formula; case; functional; remark; ¹¹⁵In C_Q [MHz]
a-InGaZnO4 model prepared by cooling at 3 K/ps; "In atom (bonded to 5 O; 3.73 Å from the defect) at an O vacancy (charge +2; the missing O was bonded to 3 Ga; nearest metals Ga at 1.7 Å, Ga at 2.1 Å, Ga at 2.7 Å, Ga at 2.7 Å and In at 3.3 Å)"; LAK on r2SCAN geometries; "such values missed their lab check, which had only other elements; a learned potential made the glass; includes a lasting rearrangement of the glass"; -211